According to r2SCAN meta-GGA, an excess Zn atom in borophosphosilicate glass with B/Si = 3/14 and P/Si = 2/14 (charge +1 e, most stable site in each amorphous cell, cell-averaged) (remark: this method missed its lab check; the glass is a bond-switching model) has a separation of the zinc atom from its closest neighbor of 2.05 Å.